First-principles data

Compound & Space group & Method & Result \\
\hline
BaPdBi & P63/mmc, No. 194 & r2SCAN, from the Fermi surface & average Drude plasma frequency 3.93 eV \\
Bi2Te2S & C2/m & r2SCAN+rVV10 & formation energy -0.32 eV per atom \\